Calculations on substitutional gallium on the indium site in intermetallic CaLaZnIn (#216) (1/8 substitution) with r2SCAN+SOC yield a density of states N(E) averaged over approximately EF ± 0.4 eV of 0.533 states/eV per atom. With DFT-PBEsol, we obtain for YMnAlS4 (Imma) (remark: not the ground state) a density of states N(E) averaged over approximately EF ± 0.4 eV of 0.174 states/eV per atom, a spin polarisation near the Fermi level of 60.67 % and a largest local magnetic moment (spin contribution) of 4.245 μ_B.